DFT results

We ran r2SCAN on Sc on Si's site in diamond cubic Si (space group Fd-3m) (net spin 1 μB at charge 0 and 0 μB at charge -1) (remark: other motions may carry the capture; the carrier changes its orbital on the way; from an extrapolated curve; such barriers missed their lab check, and real ones can be far lower) and found that its Marcus capture barrier (electron capture at charge 0) is 0.22 eV.

When Ni incorporated on the Hf sublattice (Ni_Hf) in monoclinic HfO₂ (spin state with total moment 1 μB for defect charge -1 and 2 μB for defect charge -2) is calculated with HSE06 (remark: the spin is unsure; the host also self-traps holes; such barriers missed their lab check, and real ones can be far lower), the Marcus capture barrier (hole capture at charge -2) is 0.02 eV.